DFT results

1. GePb5Sn2 [Imm2]: r2SCAN meta-GGA energy of formation 0.2 eV per atom
2. CuY2PSe2 [I-4m2]: LAK volume 29 Å³ per atom
3. Hf7O16Pb2 [R-3], +1.8% shear strain between [1-100] and [0001]: r2SCAN meta-GGA energy relative to the unstrained cell 1.267 meV/atom, shear stress 1.784 GPa
4. Ag7Cu [P4/mmm], -1% biaxial strain in the (110) plane: r2SCAN meta-GGA lattice constant a 2.917 Å, lattice constant c 15.47 Å, density 10.33 g/cm³, mean distance to the nearest neighbour 2.784 Å, shortest distance from Cu to its first shell of neighbours 2.648 Å, longest distance from Cu to its first shell of neighbours 2.917 Å